Simulation summary

alpha-CsCl [Pm-3m, #221] (external pressure of 6 GPa) was studied in GGA-PBEsol, where its static k value equals 5.9. When CsCl (Pm-3m) at ambient pressure is measured, the static permittivity is 7.2 (infrared reflectivity oscillator fit). cubic HfNiGe [F-43m, #216] was studied in GGA-PBEsol (remark: doubtful), where its static k value equals 24.0. Within GGA-PBEsol, tetragonal CuAgAl2S4 [I-4, #82] is found to have a static k value of 8.6. tetragonal BeZnS2 [P-4m2, #115] was studied in GGA-PBEsol, where its static k value equals 8.3. Within GGA-PBEsol, CdBeSSe [P3m1] is found to have a static k value of 8.9. orthorhombic Al3PN2 [Cmc2_1, #36] was studied in GGA-PBEsol, where its static k value equals 12.4. cubic ordered CuI0.25Br0.75 [P-43m, #215] was studied in GGA-PBEsol (remark: doubtful), where its static k value equals 9.1. Within GGA-PBEsol, trigonal MgCdHgS3 [P3m1, #156] (remark: doubtful) is found to have a static k value of 12.0. rhombohedral ScYN2 [R3m, #160] (same cell size and shape as ScInN2) was studied in GGA-PBEsol, where its static k value equals 12.6. Within GGA-PBEsol, cubic CsK2P [Fm-3m, #225] (remark: doubtful) is found to have a static k value of 24.8. trigonal CaTa2O6 [P-31m, #162] was studied in GGA-PBEsol, where its static k value equals 20.2. In experiments on CaTa2O6 (phase not stated), the static permittivity is 21.2 (ceramic, sintered at 1600 C). Within GGA-PBEsol, Sr4TeSe3 [Pm-3m] is found to have a static k value of 12.6. Within GGA-PBEsol, rhombohedral LiN3 [R-3m, #166] is found to have a static k value of 8.8. rhombohedral KN3 [R-3m, #166] was studied in GGA-PBEsol, where its static k value equals 4.5. Measurements on KN3 (I4/mcm) find a static permittivity of 6.9. Within GGA-PBEsol, trigonal ordered Mg0.5Zn0.5Se [P3m1, #156] is found to have a static k value of 8.8. rhombohedral CdInAlO4 [R3m, #160] was studied in GGA-PBEsol (remark: doubtful), where its static k value equals 10.5.